First-principles data

With r2SCAN+rVV10, we obtain for a surface N atom (bonded to 3 Ga, and to Al of the adsorbate; 0.1 Å above the adsorbate-free surface's top heavy atom) beside intact adsorbed AlMe3 on pristine GaN (10-10) facet (adsorption density 1.01 nm⁻²) (remark: partly dissociated, with a bond stretched by over 18%; at best metastable, as a reacted form is lower) a minimum bond distance r_min(N–Ga) of 1.88 Å, a longest N–Ga bond length of 1.99 Å and an interatomic distance of the N-Al bond (substrate to adsorbate) of 1.89 Å.